DFT results

| Compound | System | Theory | Remark | Result |
|---|---|---|---|---|
| monoclinic HfO2 | Sn_Hf, net spin 1 μB at charge -1 and 0 μB at charge -2 | HSE06 hybrid DFT | one charge is never the lowest (negative U); such barriers missed their lab check, and real ones can be far lower | classical electron capture barrier at charge -1 from the configuration coordinate diagram 0.02 eV; Marcus barrier height for electron trapping at the defect with charge -1 0.01 eV |
| bare Mo(110) vs. amorphous Si3N4 (4.3 nm⁻² NH2, 4.3 nm⁻² NH) | initial uptake of MoCl5 after the inhibitor pinacolborane (100 Pa; a full layer wherever it stays), precursor at 10 Pa | transition-state theory on r2SCAN+rVV10 (no better than guessing on published processes) | this method missed its lab check on sticking probabilities; first steps on ideal surfaces, not a film's selectivity; one patch of a glass that a learned potential made; the limits are for a further step that takes 1 s or no time; the slab has a lower form; this approach missed its lab check on selectivity; uptake on Mo(110) is rough; uptake on Si3N4 is rough | lower limit of log10 r_uptake(Mo(110)) − log10 r_uptake(Si3N4) at 400 °C 4.1; lower limit of log10 r_uptake(Mo(110)) − log10 r_uptake(Si3N4) at 550 °C 1.0; upper limit of the common logarithm of the uptake rate on Mo(110) divided by that on Si3N4, 400 °C 6.0; upper limit of the common logarithm of the uptake rate on Mo(110) divided by that on Si3N4, 550 °C 4.2 |